r2SCAN meta-GGA gives Co2 Mg2 Y7 (Imm2) an electrons per atom (filled shells, Y 4d) of 2.2, a band centre from the Fermi level (filled shells, Y 4d) of -1.31 eV, an electrons per atom (filled shells, Co 3d) of 7.9 and a band centre from the Fermi level (filled shells, Co 3d) of -1.91 eV.
r2SCAN+rVV10 predicts that Bi1 Ca2 Ga1 P1 (P2$_1$/m) has a quadrupole coupling size (Bi) of 384 MHz, a highest NQR line (Bi) of 64.0 MHz, a field gradient Vzz (P) of 5.22 ×10²¹ V/m² and a field gradient's asymmetry (P) of 0.40.